DFT results

NbO6Ra2Sc in I4/mmm, no. 139
functional: r2SCAN meta-GGA
crystal density: 7.84 g cm⁻³
signed distance to the hull of all other phases (positive above): -72 meV per atom
atomisation energy per atom: 6.37 eV atom⁻¹

F6InY in P-1, no. 2
functional: r2SCAN meta-GGA
formation energy from the elements: -3.60 eV atom⁻¹